DFT results

* PH$_2$–MoSi$_2$(110) adsorption system (tetragonal substrate, molybdenum/silicon surface termination): rev-vdW-DF2 minimum adsorbate–surface P–Si distance 2.27 Å, minimum adsorbate–surface P–Mo distance 2.46 Å, P-H bond length of the adsorbed species 1.43 Å